- Sn$_{2}$GeSe$_{6}$ (P$\bar{3}$1m), two-dimensional structure, 3-layer slab: LDA ionization energy 6.00 eV
- wurtzite MgTe (P63mc), (10-10) surface, 12.0 Å film: GGA-PBE ionization energy 5.81 eV
- AlGa3H12 (R-3m): AM05 highest zone-centre vibration of the computed cell 1723 cm⁻¹, energy of mixing from AlH3 and GaH3 in the Fd-3m structure 7.464 meV/atom
- MgCd3O4 (Amm2), (010) surface, 4.3 Å film: GGA-PBE work function 5.33 eV
- Al$_{2}$GaPAs$_{2}$ (I$\bar{4}$m2): r²SCAN (remark: doubtful) mean electron effective mass 0.23 m_e
- TlRbO (P4/nmm), O-site P (P$_{\mathrm{O}}$), on 1 of 8 sublattice sites: PBE+D4 largest spin moment on one atom 0.477 μB
- bct Sn(101) surface (I4/mmm), 11.0 Å thin film: GGA-PBE mean distance to the nearest neighbour 3.266 Å, distance between the film's outermost nuclei 8.286 Å, shortest distance between two atoms 3.266 Å
- Ru3Ni2Si10 (Immm): r2SCAN+rVV10 calculated band gap 0.00 eV